{"compound": "H interstitial near where pseudomorphic In0.5Ga0.5P meets the (001) face of GaAs", "system": "5.3 Å into the In0.5Ga0.5P layer from interface 1, coordination 1 P (q = +1) and 1 Ga (q = -1)", "method": "HSE", "remark": "one site in one model; a metastable level; its depth differs with its charge; this method missed its lab check; includes rebonding", "trap energy ET − Ev in GaAs band-edge reference, vertical transition +1 → 0 [eV]": 1.51, "Franck-Condon relaxation energy in charge state 0 after the vertical transition from +1 [eV]": 0.33, "trap energy ET − Ev in GaAs band-edge reference, vertical transition 0 → +1 [eV]": 0.50, "Franck-Condon relaxation energy in charge state +1 after the vertical transition from 0 [eV]": 0.69, "offset ΔQ of the potential energy minima in the configuration coordinate diagram, +1/0 [amu^½ Å]": 7.7}
{"compound": "interstitial H atom near the interface of HfO2 with GaAs(110)", "system": "1.7 Å into the amorphous HfO2 from interface 2, the lower (110) face of GaAs against HfO2, bonded to 1 O at charge +1, bonded to 1 Ga + 1 Hf at charge -1", "method": "HSE", "remark": "one site in one model; one charge is only metastable; the H stays a proton, with its electrons on the stack's own atoms; this method missed its lab check", "trap energy ET − Ev in GaAs band-edge reference, vertical transition 0 → +1 [eV]": 0.92, "Franck-Condon relaxation energy in charge state +1 after the vertical transition from 0 [eV]": 0.64, "offset ΔQ of the potential energy minima in the configuration coordinate diagram, +1/0 [amu^½ Å]": 5.5}